Computed values

LaNbP2 (R-3m) | PET-MAD-S 1.6 (machine-learned potential) | elastic modulus C44 85.88 GPa | νH 0.257 | speed of sound (longitudinal, polycrystalline) 5.569 km/s | polycrystalline transverse sound velocity 3.185 km/s | Debye characteristic temperature from elastic data 383.4 K
O6Sc2TiV (R3) | MACE-MPA-0 (machine-learned potential) (remark: not the ground state) | elastic modulus C44 82.47 GPa | νH 0.300 | speed of sound (longitudinal, polycrystalline) 8.079 km/s | polycrystalline transverse sound velocity 4.315 km/s | Debye characteristic temperature from elastic data 636.6 K
LiO6RuSr2 (I4/m) | PBEsol (remark: doubtful) | elastic modulus C44 28.21 GPa | νH 0.331 | speed of sound (longitudinal, polycrystalline) 5.215 km/s | polycrystalline transverse sound velocity 2.623 km/s | Debye characteristic temperature from elastic data 386.1 K
CuPdTi4 (P4/mmm), in the unit cell of Zr4PdCu | SevenNet-l3i5 (machine-learned potential) | elastic modulus C44 27.27 GPa | νH 0.302 | speed of sound (longitudinal, polycrystalline) 3.525 km/s | polycrystalline transverse sound velocity 1.879 km/s | Debye characteristic temperature from elastic data 229.7 K
FeGeY (P4/nmm) | MACE-MPA-0 (machine-learned potential) (remark: doubtful: it relaxed to a cell whose proportions differ from the given one's by over 8%) | elastic modulus C44 31.08 GPa | νH 0.303 | speed of sound (longitudinal, polycrystalline) 4.237 km/s | polycrystalline transverse sound velocity 2.251 km/s | Debye characteristic temperature from elastic data 283.7 K
BiHInRb (P3m1), in the unit cell of CsInBiH | rev-vdW-DF2 | elastic modulus C44 9.07 GPa | νH 0.227 | speed of sound (longitudinal, polycrystalline) 2.306 km/s | polycrystalline transverse sound velocity 1.370 km/s | Debye characteristic temperature from elastic data 140.6 K
Hg3STe2 (P3m1) | r2SCAN | elastic modulus C44 10.64 GPa | νH 0.373 | speed of sound (longitudinal, polycrystalline) 2.797 km/s | polycrystalline transverse sound velocity 1.260 km/s | Debye characteristic temperature from elastic data 132.7 K
CoIrGeSi3 (R3m) | MACE-MPA-0 (machine-learned potential) | elastic modulus C44 43.51 GPa | νH 0.404 | speed of sound (longitudinal, polycrystalline) 5.296 km/s | polycrystalline transverse sound velocity 2.123 km/s | Debye characteristic temperature from elastic data 291.7 K
Ag2CuSe4Ti (I-4) | SevenNet-l3i5 (machine-learned potential) | elastic modulus C44 13.08 GPa | νH 0.406 | speed of sound (longitudinal, polycrystalline) 3.555 km/s | polycrystalline transverse sound velocity 1.414 km/s | Debye characteristic temperature from elastic data 162.4 K
GeHfIrLi (F-43m) | WC | elastic modulus C44 107.6 GPa | νH 0.305 | speed of sound (longitudinal, polycrystalline) 4.596 km/s | polycrystalline transverse sound velocity 2.436 km/s | Debye characteristic temperature from elastic data 328.9 K
SiTi2 (I4/mcm) | PET-OMat-S (machine-learned potential) | elastic modulus C44 119.3 GPa | νH 0.222 | speed of sound (longitudinal, polycrystalline) 7.822 km/s | polycrystalline transverse sound velocity 4.675 km/s | Debye characteristic temperature from elastic data 616.3 K